Computed values

rVV10 predicts that a 2D form of ordered GeS0.5Se0.5 [P21/m, monoclinic] (1 layer) has an EA of 3.45 eV.
DFT (PBE) predicts that a (100)-oriented surface of ferroelectric orthorhombic ZrO2 (7.9 Å film) has an EA of 3.87 eV. Measurements on ZrO2 (phase not stated) find an electron affinity of 2.4 eV.
optB86b-vdW gives a 2D form of ordered GaTe0.5Se0.5 [P-3m1, trigonal] (2 layers) an EA of 4.51 eV.
PBE+D3(BJ) predicts that a (100)-oriented surface of rutile GeO2 [P42/mnm, tetragonal] (9.0 Å film) has an EA of 6.41 eV.